compound, space group, case, method, remark, result
Ba3Ga2O6, I4/mmm, -, hybrid DFT (HSE06), -, E_f -2.36 eV atom⁻¹
ScHf3Si4, Pm, -, DFT (r2SCAN), -, incompressibility 145 GPa
LaAu, Cmcm, (010) surface, DFT (r2SCAN), -, r2SCAN energy change on adsorption of NH3 without dissociation -0.80 eV
Sn6GeO8, F-43m, -, r²SCAN+rVV10, -, shear modulus 20 GPa; Young's modulus 51 GPa
La2AlTe, Cmcm, -, DFT (r2SCAN), the magnetic order is undecided, net magnetization 0.06 Bohr magnetons per atom
Pt31MoS32, Imm2, (101) surface, DFT (r2SCAN), -, surface energy γ 1.08 J/m^2
Hf5Ge3, P63/mcm, -, DFT (PBEsol), -, calculated density 12.41 g cm⁻³; formation energy ΔE_cp relative to the most competing phases 2 meV atom⁻¹; density of states at the Fermi level 0.39 per eV per atom
TlIn2GaTe4, I222, -, hybrid DFT (HSE06), -, computed band gap 0.53 eV